LuAlO3 (LuAP) (space group No. 161)
functional: DFT-PBEsol
density: 8.344 g/cm³
average distance from each atom to its closest neighbor: 1.930 Å
lattice parameter a: 5.188 Å
lattice constant c: 12.80 Å
measured: LuAlO3 (perovskite, Pnma): density 8.34 g/cm³ (single crystal)

GaBP2 (space group P3m1), (11-20) surface, 3.5 Å film
functional: PET-MAD-S 1.6 (machine-learned potential)
E_surf: 0.5 J m⁻²

ordered Cd0.25Mg0.75S0.25Te0.75 (space group No. 25)
functional: DFT-PBE
mean atomic volume: 32 A^3/atom

SiO2 (silica) (space group No. 33), Sb dopant on a Si site (SbSi), 12.5% Sb doping
functional: DFT-PBEsol
lattice parameter a: 5.075 Å
unit-cell edge length b: 7.425 Å
lattice constant c: 5.073 Å
⟨d_NN⟩ (dopant site, 4-fold coordination): 1.975 Å
relative change in mean atomic volume: 4.480 %

AlBN2 (space group No. 156), neutral N-site vacancy (VN) (next to 1 B), biaxial ε_∥ = -1% on (0001), 36 atoms/cell
functional: DFT (LDA)
total magnetization of the cell: 1 Bohr magnetons
maximum atom-resolved spin moment: 0.154 Bohr magnetons

Al2O3 (alumina), (0001) thin film, thickness: approx. 11 Å
functional: DFT-PBE
E_vac − E_CBM: 1.7 eV

SnGeSb2Te5 (space group Cm), (010) surface, 9.3 Å film
functional: DFT-PBE
vacuum work function: 4.7 eV

Al3Na7O8 (space group No. 2), neutral Al-site vacancy (VAl) (site 3 of 3), 36-atom host supercell
functional: DFT (LDA)
total magnetization of the cell: 3 Bohr magnetons
maximum atom-resolved spin moment: 0.679 Bohr magnetons

ordered Sc0.5In0.5N (space group No. 123), (110) facet, slab thickness = 9.1 Å
functional: DFT-PBE
E_vac − E_CBM: 3.7 eV

Co2CeSi2 (space group No. 139)
functional: DFT-PBEsol
density of states within about 0.4 eV of the Fermi energy: 1.321 states/eV per atom

AlSb (space group F-43m), neutral Al vacancy, 32-atom cell, Al-rich
functional: PET-OMat-S (machine-learned potential)
formation energy E_f: 2.6 eV

GeSiO4 (space group Cmmm)
functional: HSEsol
calculated minimum direct band gap: 4.635 eV

Fe2BaP2O8 (space group No. 2), (100) facet, slab thickness = 12.1 Å
functional: vdW-DF-C09
remark: doubtful: it includes the strain energy of another functional's geometry
E_surf: 0.8 J m⁻²

SnTiSe4 (space group No. 156), neutral native Sn interstitial (Sn_i), 24-atom host supercell
functional: PW91
maximum atom-resolved spin moment: 0.008 Bohr magnetons

TiAl3 (titanium trialuminide), (100) thin film, approximately 10 Å thick, with Ga on the outermost Al sites
functional: DFT-PBE
average distance from each atom to its closest neighbor: 2.720 Å
thickness between the outermost atoms: 7.773 Å
minimum distance d_min from a substitution site to any atom in the rest of the slab: 2.705 Å

Ag3O4 (silver(II,III) oxide) (space group No. 14), neutral Ag-site vacancy (VAg) (site 2 of 2), Ag-rich environment, 28 atoms per supercell
functional: DFT-PBEsol
formation energy E_f: 2.3 eV

K2NO8I (space group No. 119)
functional: DFT-r2SCAN
remark: doubtful: the average over energy may be far from the value at the Fermi level itself, and can even change the other way
density of states within about 0.4 eV of the Fermi energy: 0.635 states/eV per atom

AlAg (space group No. 166), (11-20) facet, slab thickness = 7.3 Å
functional: PET-OMAD-S (machine-learned potential)
E_surf: 1.1 J m⁻²

Pb2Mn2Ca (space group No. 139), (100) facet, slab thickness = 4.5 Å
functional: DFT-PBE
remark: not the ground state
density of states within about 0.2 eV of the Fermi energy: 0.736 states/eV per atom
DOS spin polarization near E_F: -0.69 %
maximum atom-resolved spin moment: 3.916 Bohr magnetons

AgGaO2 (silver gallium oxide) (space group No. 156), (11-20) facet, slab thickness = 9.6 Å
functional: revPBE
remark: doubtful: the cells may differ in a second way, such as a distortion that only some of them made, so their differences needn't come from the stated change
E_vac − E_CBM: 5.6 eV

ordered Hf0.8Ti0.2C (space group No. 166), B dopant on a C site (BC) (site 3 of 3), 5% B doping
functional: DFT-r2SCAN
lattice parameter a: 3.252 Å
lattice constant c: 39.64 Å
⟨d_NN⟩ (dopant site, 6-fold coordination): 2.313 Å
relative change in mean atomic volume: 0.518 %

ordered GeS0.5Te0.5 (space group No. 6), neutral Ge-on-S antisite defect (GeS), 32-atom host supercell
functional: DFT-PBEsol
average outward breathing displacement of the defect's nearest neighbours: -0.091 Å
max. displacement of host atoms: 0.327 Å

ordered Ga0.5Al0.5P (space group No. 160), neutral P-site vacancy (VP) (next to 3 Ga and 1 P), 28-atom supercell, referenced to the pure elements
functional: DFT-PBE
formation energy E_f: 2.3 eV

TiSnS4 (space group Imma), (110) surface, 7.6 Å film
functional: DFT (LDA)
calculated minimum direct band gap: 0.507 eV

SnGeO4 (space group Cmmm), (010) surface, 9.8 Å film
functional: DFT-PBEsol
E_vac − E_CBM: 6.3 eV

Ge2N2O (space group No. 36)
functional: HSE06@PBE
calculated largest gap near E_F: 3.848 eV
calculated occupied-unoccupied gap: 3.848 eV

Mg5Zn3S6SeTe (space group Cm)
functional: SevenNet-l3i5+D3(BJ) (machine-learned potential)
bulk elastic modulus: 59 GPa

VHf2S4Se2 (space group No. 8)
functional: PBE+D3(BJ)
net spin moment: 0.1 μB/atom

GeC (germanium carbide), neutral Ge-site vacancy (VGe) in a sheet, 32-atom host supercell
functional: DFT-PBEsol
total magnetization of the cell: 4 Bohr magnetons

ordered Mg0.5Zn0.5O, (010) thin film, ~11 Å slab cut parallel to {10-10} of the hexagonal parent structure, with Cd occupying the outermost Mg sites
functional: PW91
calculated minimum direct band gap: 0.681 eV

MgZnCl4 (space group C2/m)
functional: MACE-MPA-0+D3(BJ) (machine-learned potential)
bulk elastic modulus: 31 GPa

Hf5Sc (space group No. 189), (10-10) facet, slab thickness = 19.1 Å
functional: DFT-PBE
density of states within about 0.2 eV of the Fermi energy: 0.760 states/eV per atom